Within PBEsol, Fe3CrSb4(10-10) surface (space group P-3m1) (6.8 Å thick layer) is found to have an avg. NN distance rNN of 2.509 Å, a height difference between the highest and lowest nuclei in the film of 5.610 Å and a min. internuclear distance of 2.369 Å.